First-principles data

formula & symmetry & theory & result \\
\hline
Ag2HgICl3 & Cm & r2SCAN+rVV10 & EFG tensor eigenvalue V$_{zz}$ for Hg -35.9 ×10²¹ V/m²; η$_{Q}$(Hg) 0.03; Hg quadrupolar coupling constant C$_{Q}$ (absolute value) 336 MHz; highest-frequency Hg NQR line 168 MHz \\
La$_{6}$CoPtIn$_{2}$ & P$\bar{1}$, No. 2 & r²SCAN & EFG tensor eigenvalue V$_{zz}$ for Pt 11.2 ×10²¹ V/m²; η$_{Q}$(Pt) 0.32 \\